{"formula": "La4AgZn3", "sg": "No. 123", "case": "substitutional Mg impurity at the Ag site (Mg_Ag), 1 in every 4 substituted", "xc": "r²SCAN+D3(BJ)-ATM+SOC", "D(E) averaged from about 0.4 eV below to about 0.4 eV above EF [states/eV per atom]": 0.901}
{"formula": "Sc3In2Al", "sg": "No. 123", "xc": "TM", "D(E) averaged from about 0.4 eV below to about 0.4 eV above EF [states/eV per atom]": 0.816}
{"formula": "SrCa2Au", "sg": "P4/mmm", "xc": "r²SCAN+SOC", "D(E) averaged from about 0.4 eV below to about 0.4 eV above EF [states/eV per atom]": 0.838}
{"formula": "Pa3P4", "sg": "No. 220", "case": "neutral Pa vacancy defect (Vac_Pa), 28 atoms/cell", "xc": "optB88-vdW", "D(E) averaged from about 0.4 eV below to about 0.4 eV above EF [states/eV per atom]": 1.243}
{"formula": "4H-Ag", "sg": "No. 194", "xc": "r²SCAN-L", "remark": "doubtful: the k-mesh, or the interpolation on it, may be too coarse", "D(E) averaged from about 0.4 eV below to about 0.4 eV above EF [states/eV per atom]": 0.273}
{"formula": "Pb2CdS2Se", "sg": "No. 139", "case": "substitutional Al impurity at the Pb site (Al_Pb), 1 in every 10 substituted", "xc": "DFT (PBEsol)", "D(E) averaged from about 0.4 eV below to about 0.4 eV above EF [states/eV per atom]": 0.172}
{"formula": "Ti4O5", "sg": "No. 87", "case": "substitutional Se impurity at the O site (Se_O) (5-fold site), 1 in every 20 substituted", "xc": "DFT (LDA)", "D(E) averaged from about 0.4 eV below to about 0.4 eV above EF [states/eV per atom]": 0.481}
{"formula": "YTa2N4", "sg": "No. 63", "case": "substitutional B impurity at the N site (B_N) (next to 3 Ta and 2 Y), 1 in every 24 substituted", "xc": "DFT (PBEsol)", "D(E) averaged from about 0.4 eV below to about 0.4 eV above EF [states/eV per atom]": 0.108}
{"formula": "Mg2Co2Si", "sg": "P4/mbm", "xc": "DFT (r2SCAN)", "D(E) averaged from about 0.4 eV below to about 0.4 eV above EF [states/eV per atom]": 0.551}
{"formula": "Ca5Mg", "sg": "No. 123", "xc": "hybrid DFT (HSE06)", "D(E) averaged from about 0.4 eV below to about 0.4 eV above EF [states/eV per atom]": 0.829}
{"formula": "Ruddlesden-Popper K3Cu2F7", "case": "neutral F vacancy defect (Vac_F) (site 3 of 3), 24 atoms/cell", "xc": "DFT (PBEsol)", "D(E) averaged from about 0.4 eV below to about 0.4 eV above EF [states/eV per atom]": 0.274, "spin polarization ratio near the Fermi energy [%]": -41.76, "total spin magnetic moment of the cell [μ_B]": 2.806, "maximum atom-resolved spin moment [μ_B]": 0.596}
{"formula": "TiPd2Zn", "sg": "I4/mmm", "xc": "DFT (PBEsol)", "remark": "doubtful: the average over energy may be far from the value at the Fermi level itself, and can even change the other way", "D(E) averaged from about 0.4 eV below to about 0.4 eV above EF [states/eV per atom]": 0.719}
{"formula": "Au4Ag7Sb", "sg": "C2/m", "xc": "DFT (r2SCAN)", "D(E) averaged from about 0.4 eV below to about 0.4 eV above EF [states/eV per atom]": 0.245}
{"formula": "Sr2Pd3AuGa4", "sg": "P-4m2", "case": "neutral Sr vacancy, 30-atom cell", "xc": "DFT (PBEsol)", "D(E) averaged from about 0.4 eV below to about 0.4 eV above EF [states/eV per atom]": 0.484}
{"formula": "ScTi2Fe3", "sg": "P4/mmm", "case": "W substituting for Ti, 1 in 8", "xc": "hybrid DFT (HSE06)", "D(E) averaged from about 0.4 eV below to about 0.4 eV above EF [states/eV per atom]": 0.180}
{"formula": "cubic Laves phase TiCo2", "case": "substitutional Y impurity at the Ti site (Y_Ti), 1 in every 8 substituted", "xc": "hybrid DFT (HSE06)", "D(E) averaged from about 0.4 eV below to about 0.4 eV above EF [states/eV per atom]": 0.872}
{"formula": "Ca2Zn3Ge", "sg": "No. 26", "xc": "HISS", "D(E) averaged from about 0.4 eV below to about 0.4 eV above EF [states/eV per atom]": 0.263}
{"formula": "La2Pt4AuSn3", "sg": "No. 115", "case": "neutral H at an interstitial site (H_i), 30 atoms/cell", "xc": "hybrid DFT (HSE06)", "D(E) averaged from about 0.4 eV below to about 0.4 eV above EF [states/eV per atom]": 0.462}
{"formula": "ScCo2ZnGe2", "sg": "P-3m1", "case": "Mg substituting for Zn, 1 in 6", "xc": "DFT (r2SCAN)", "D(E) averaged from about 0.4 eV below to about 0.4 eV above EF [states/eV per atom]": 0.618}
{"formula": "TaRuPtPd", "sg": "Pmmm", "case": "neutral O interstitial, 32-atom cell", "xc": "HISS", "D(E) averaged from about 0.4 eV below to about 0.4 eV above EF [states/eV per atom]": 0.418}
{"formula": "BeAg2SnSe4", "sg": "No. 121", "case": "substitutional B impurity at the Be site (B_Be), 1 in every 4 substituted", "xc": "DFT (PBEsol)", "D(E) averaged from about 0.4 eV below to about 0.4 eV above EF [states/eV per atom]": 0.208}
{"formula": "TiMnPd6", "sg": "No. 123", "case": "neutral Pd vacancy defect (Vac_Pd) (next to 8 Pd and 4 Ti), 32 atoms/cell", "xc": "GAM", "D(E) averaged from about 0.4 eV below to about 0.4 eV above EF [states/eV per atom]": 0.662, "spin polarization ratio near the Fermi energy [%]": 2.70, "total spin magnetic moment of the cell [μ_B]": 18.18, "maximum atom-resolved spin moment [μ_B]": 4.195}
{"formula": "Ta2WMoSe8", "sg": "No. 187", "case": "neutral Se vacancy defect (Vac_Se) (site 2 of 4), 36 atoms/cell", "xc": "r²SCAN-L", "D(E) averaged from about 0.4 eV below to about 0.4 eV above EF [states/eV per atom]": 0.406}
{"formula": "SrCa2YPt", "sg": "No. 10", "case": "substitutional Ba impurity at the Sr site (Ba_Sr), 1 in every 6 substituted", "xc": "TM", "D(E) averaged from about 0.4 eV below to about 0.4 eV above EF [states/eV per atom]": 0.808}